Crystal & Space group & Case & Method & Result \\
\hline
tetragonal Cd3BeTe4 (102) & I-42m & terminated by Te over Cd3BeTe2, from the bulk band edges & r2SCAN+rVV10 & conduction band minimum below the vacuum level 3.83 eV \\
tetragonal AgHg2InTe4 & I-42m & neutral Te monovacancy (V(Te)), Te-rich chemical potentials & r2SCAN+rVV10 & formation energy 1.74 eV \\